Within r2SCAN+rVV10, P21/c HfO2 with 12.5% of the cations replaced by La, charge-balanced by O vacancies at 3.12% site concentration (epitaxial constraint: polar phase (001), biaxial strain +2%, orientation of lowest energy for this phase, 1 SQS, Hf28La4O62) is found to have a mean Born effective charge of La of 4.26 e, a mean Born effective charge of Hf of 5.09 e and a mean Born effective charge of O of -2.57 e.

polar orthorhombic (Pca21) Hf0.5Zr0.5O2 with La on 12.5% of the cation sites and F on 6.25% of the anion sites (fully relaxed Hf14Zr14La4O60F4 supercell, one special quasi-random structure) was studied in r2SCAN+rVV10, where its mean Born effective charge of La equals 4.30 e, its mean Born effective charge of Hf equals 5.18 e, its mean Born effective charge of Zr equals 5.28 e, its mean Born effective charge of O equals -2.62 e and its mean Born effective charge of F equals -1.58 e.